DFT results

monoclinic Ge2SSe [Cm, monoclinic], neutral missing S atom (site 3 of 4), 48-atom cell, from the pure elements
functional: DFT-HSE06
remark: doubtful: it includes the strain energy of another functional's geometry
energy of formation: 2.2 eV

triclinic Rh-Co-Ni-Al compound Rh3CoNi3Al7 [P1, triclinic], neutral missing Ni atom (next to 8 Al, 2 Co and 4 Rh), 28-atom cell, from the pure elements
functional: MACE-MPA-0 (machine-learned potential)
energy of formation: 1.1 eV

monoclinic Ca-Au-Sn compound Ca3Au9Sn2 [C2/m, monoclinic], neutral antisite Au on the Sn sublattice, 28-atom cell, from the pure elements
functional: SG4
remark: doubtful: it includes the strain energy of another functional's geometry
energy of formation: 0.6 eV

rhombohedral Sc-Pd-Ag compound Sc3Pd4Ag [R-3m, rhombohedral], neutral missing Pd atom (next to 3 Ag, 6 Pd and 5 Sc), 32-atom cell, from the pure elements
functional: DFT-PBEsol
remark: doubtful
energy of formation: 1.4 eV

hexagonal WMo2Se2Te4 [P-6m2, hexagonal], neutral missing Mo atom, 36-atom cell, from the pure elements
functional: rVV10
energy of formation: 2.5 eV

trigonal Ga4Al2As3Sb3 [P3m1, trigonal], neutral antisite Ga on the As sublattice (site 3 of 3), 36-atom cell, from the pure elements
functional: PET-OMat-S (machine-learned potential)
energy of formation: 2.2 eV

In3Ga3Se8 [R-3m], neutral Ga vacancy (6-fold site), 28-atom cell, from the pure elements
functional: MACE-MPA-0 (machine-learned potential)
energy of formation: 0.2 eV

triclinic hafnium tantalum niobium carbide HfTa4Nb2C7 [P-1, triclinic], neutral missing Nb atom, 28-atom cell, from the pure elements
functional: optB88-vdW
remark: doubtful: it includes the strain energy of another functional's geometry
energy of formation: 4.3 eV

cubic vanadium iridium germanide V6IrGe [Pm-3, cubic], neutral antisite vanadium on the Ge sublattice, 32-atom cell, from the pure elements
functional: PET-OMAD-S (machine-learned potential)
energy of formation: 1.2 eV

In2CuMnS4 [I-42m], neutral S vacancy, 32-atom cell, from the pure elements
functional: PET-OMat-S (machine-learned potential)
energy of formation: 1.1 eV

monoclinic Ba2OsHO6 [Cm, monoclinic], neutral missing O atom (site 4 of 5), 30-atom cell, from the pure elements
functional: r²SCAN+rVV10
remark: not the ground state
energy of formation: 3.3 eV

monoclinic Hf-Zr-Ga compound HfZrGa2 [C2, monoclinic], neutral missing Ga atom (next to 2 Ga, 5 Hf and 2 Zr), 32-atom cell, from the pure elements
functional: MACE-MPA-0 (machine-learned potential)
energy of formation: 2.6 eV

orthorhombic Mn-Pt-Ni compound Mn5PtNi6 [Pmmm, orthorhombic], neutral missing Ni atom (next to 8 Mn and 4 Ni), 24-atom cell, from the pure elements
functional: SevenNet-0 (machine-learned potential)
energy of formation: 1.1 eV

orthorhombic Ti-Co compound TiCo [Pnma, orthorhombic], neutral missing Co atom, 32-atom cell, Co-rich
functional: r²SCAN+rVV10
energy of formation: 1.5 eV

hexagonal zirconium niobium nitride ZrNb2N3 [P-6m2, hexagonal], neutral antisite Nb on the Zr sublattice, 48-atom cell, from the pure elements
functional: DFT-r2SCAN
energy of formation: 1.1 eV

HfZr12Al3 [P4/mmm], neutral Al vacancy (site 2 of 2), 32-atom cell, from the pure elements
functional: vdW-DF3-opt2
remark: doubtful: it includes the strain energy of another functional's geometry
energy of formation: 3.5 eV

monoclinic LaBrI2 [P2_1/m, monoclinic], neutral Li interstitial defect, 32-atom cell, from the pure elements
functional: SevenNet-0+D3(BJ) (machine-learned potential)
energy of formation: -1.0 eV

monoclinic Ti-Ta-W compound Ti5Ta5W2 [C2/m, monoclinic], neutral antisite W on the Ta sublattice (site 3 of 3), 36-atom cell, from the pure elements
functional: rev-vdW-DF2
remark: doubtful: it includes the strain energy of another functional's geometry
energy of formation: -0.2 eV

trigonal Zr-Ni-Au-Al compound Zr2NiAu3Al2 [P3m1, trigonal], neutral missing Zr atom (next to 6 Al, 7 Au and 1 Ni), 32-atom cell, from the pure elements
functional: DFT (LDA)
remark: doubtful: it includes the strain energy of another functional's geometry
energy of formation: 3.1 eV

rhombohedral titanium platinum selenide Ti3PtSe6 [R-3, rhombohedral], neutral antisite Pt on the Ti sublattice (site 2 of 2), 30-atom cell, from the pure elements
functional: DFT-HSE06
remark: doubtful: it includes the strain energy of another functional's geometry
energy of formation: 3.2 eV

monoclinic potassium thorium tin selenide K2ThSnSe4 [P2/m, monoclinic], neutral antisite Th on the K sublattice (site 2 of 2), 32-atom cell, from the pure elements
functional: DFT-PBEsol
energy of formation: 2.0 eV

hexagonal hafnium tantalum niobium nitride HfTa2Nb3N6 [P-6m2, hexagonal], neutral interstitial N, 48-atom cell, from the pure elements
functional: PET-MAD-S 1.6 (machine-learned potential)
energy of formation: 4.7 eV

Na2NbVS4 [P-6m2], neutral S-on-Na antisite, 32-atom cell, from the pure elements
functional: PET-OMat-S (machine-learned potential)
energy of formation: 1.9 eV

cubic nickel antimonide Ni3Sb [Pm-3n, cubic], neutral antisite Sb on the Ni sublattice, 32-atom cell, Ni-rich
functional: DFT-r2SCAN
energy of formation: 1.8 eV